Computed values

bare Ru(0001), reaction RuCp2 → C10H9Ru* + H* (by C-H scission; RuCp2 = bis(cyclopentadienyl)ruthenium) at a full inhibitor layer of trimethoxy(propyl)silane (bound by Si(nPr)(OMe)3 → SiC6H15O3* + ½ H2; 1.9 per nm²), 1.57 nm² cell by r²SCAN+rVV10 (remark: the inhibitors move aside, over an unknown barrier) => reacting C–H bond distance at the saddle point 1.55 Å, reacting H–Ru bond distance at the saddle point 1.64 Å, reacting C–Ru bond distance at the saddle point 2.05 Å